* BaMgGeO4 (P6_3): r2SCAN shear modulus 32 GPa, Young's modulus 82 GPa
* Fe2W3O12 (R-3), (01-12) facet, slab: large: the study of adsorption in HSE06+D4 (starting from r2SCAN's structures) adsorption energy of OH by HSE06+D4 2.21 eV